Simulation summary

At the HSE06 on r²SCAN geometries level, a Zn atom (bonded to 4 O; 3.76 Å from the defect) at an O vacancy (charge +2; the missing O was bonded to 1 Ga and 2 Zn; nearest metals Ga at 1.8 Å, Zn at 2.1 Å, Zn at 2.5 Å, Zn at 3.2 Å and Zn at 3.6 Å) in a-GaZnO (Ga:Zn = 1:5) (remark: such values missed their lab check; a learned potential made the glass) shows a C_Q (e²qQ/h) of ⁶⁷Zn of 28.8 MHz.
At the r²SCAN level, a Ga atom (bonded to 4 O; 2.87 Å from the defect) at an O vacancy (charge +2; the missing O was bonded to 2 Ga and 1 Zn; nearest metals Zn at 2.1 Å, Ga at 2.3 Å, Ga at 2.9 Å, Ga at 3.0 Å and Zn at 3.7 Å) in amorphous 1:2:1 indium-gallium-zinc oxide (remark: such values missed their lab check; a learned potential made the glass; the sign means little, as η is near 1) shows a ⁷¹Ga quadrupolar coupling constant C_Q of 21.1 MHz and an asymmetry η_Q of the quadrupole coupling tensor of 0.97.